DFT results

Calculations on Rh on amorphous SiO2 with r2SCAN (remark: a learned potential made the glass) yield a metal gate effective work function of 4.847 eV, a vacuum work function of the separated metal slab of 4.780 eV and an unrelaxed W_sep of 0.756 J/m².
With r2SCAN, we obtain for the a-Al2O3/crystalline Ta3NbN4 interface, interfacial oxygen 7 nm⁻² (remark: a learned potential made the glass; this method failed its lab check) a metal gate effective work function of 5.892 eV.
Calculations on crystalline Ta3TiN4 on amorphous HfO2 with 4.5 O/nm² between them with r2SCAN (remark: a learned potential made the glass; this method failed its lab check) yield a metal gate effective work function of 4.508 eV.
With r2SCAN, we obtain for the a-Al2O3/Zr3Si interface (remark: a learned potential made the glass; this method failed a lab check: effective work function on HfO₂) a metal gate effective work function of 3.605 eV.
Calculations on the a-ZrO2/largely disordered ScZn interface, interfacial oxygen 2 nm⁻² with r2SCAN (remark: a learned potential made the glass; this method failed its lab check) yield a metal gate effective work function of 3.438 eV.
With r2SCAN, we obtain for Co3Hf on amorphous SiO2 (remark: a learned potential made the glass) a metal gate effective work function of 3.838 eV and a vacuum work function of the separated metal slab of 3.819 eV.
With r2SCAN, we obtain for the a-ZrO2/largely disordered Cd3Hf interface, interfacial oxygen 4.5 nm⁻² (remark: a learned potential made the glass; this method failed its lab check) a metal gate effective work function of 3.818 eV.
Calculations on the a-Al2O3/Al3Mg interface with r2SCAN (remark: a learned potential made the glass; this method failed a lab check: effective work function on HfO₂) yield a metal gate effective work function of 3.528 eV.
Calculations on the a-HfSiO4/crystalline Ru3Pt interface, interfacial oxygen 7 nm⁻² with r2SCAN (remark: a learned potential made the glass; this method failed its lab check) yield a metal gate effective work function of 5.952 eV.
Calculations on the a-HfSiO4/Ta3Mo interface with r2SCAN (remark: a learned potential made the glass; this method failed a lab check: effective work function on HfO₂) yield a metal gate effective work function of 4.178 eV.
Calculations on the a-Al2O3/Mo3V interface with r2SCAN (remark: a learned potential made the glass; this method failed a lab check: effective work function on HfO₂) yield a metal gate effective work function of 4.016 eV.
With r2SCAN, we obtain for the a-HfO2/crystalline W3TaN4 interface, interfacial oxygen 4.5 nm⁻² (remark: a learned potential made the glass; this method failed its lab check) a metal gate effective work function of 4.742 eV.
Calculations on the a-ZrO2/Hf3In interface with r2SCAN (remark: a learned potential made the glass; this method failed a lab check: effective work function on HfO₂) yield a metal gate effective work function of 3.641 eV.
Calculations on the a-HfO2/Ti3Ba interface with r2SCAN (remark: a learned potential made the glass; this method failed a lab check: effective work function on HfO₂) yield a metal gate effective work function of 3.293 eV.
Calculations on the a-Al2O3/crystalline Y interface with r2SCAN (remark: a learned potential made the glass; this method failed its lab check) yield a metal gate effective work function of 3.327 eV.
With r2SCAN, we obtain for the a-ZrO2/largely disordered BeIr interface, interfacial oxygen 4.5 nm⁻² (remark: a learned potential made the glass; this method failed its lab check) a metal gate effective work function of 4.361 eV.
Calculations on the a-HfO2/Co3Ga interface with r2SCAN (remark: a learned potential made the glass; this method failed a lab check: effective work function on HfO₂) yield a metal gate effective work function of 4.067 eV.
Calculations on the a-ZrO2/crystalline Nb3ZrN4 interface with r2SCAN (remark: a learned potential made the glass; this method failed its lab check) yield a metal gate effective work function of 3.596 eV.
Calculations on crystalline W3TaC4 on amorphous ZrO2 with r2SCAN (remark: a learned potential made the glass; this method failed its lab check) yield a metal gate effective work function of 3.950 eV.
With r2SCAN, we obtain for the a-ZrO2/crystalline Ta3ZrN4 interface, interfacial oxygen 7 nm⁻² (remark: a learned potential made the glass; this method failed its lab check) a metal gate effective work function of 4.380 eV.
With r2SCAN, we obtain for the a-HfO2/Ag3Os interface (remark: a learned potential made the glass; this method failed a lab check: effective work function on HfO₂) a metal gate effective work function of 4.050 eV.
With r2SCAN, we obtain for the a-ZrO2/crystalline NbRe interface, interfacial oxygen 2 nm⁻² (remark: a learned potential made the glass; this method failed its lab check) a metal gate effective work function of 3.998 eV.
Calculations on the a-HfSiO4/crystalline HfTiN2 interface, interfacial oxygen 2 nm⁻² with r2SCAN (remark: a learned potential made the glass; this method failed its lab check) yield a metal gate effective work function of 4.253 eV.
Calculations on the a-Al2O3/La3Si interface with r2SCAN (remark: a learned potential made the glass; this method failed a lab check: effective work function on HfO₂) yield a metal gate effective work function of 3.439 eV.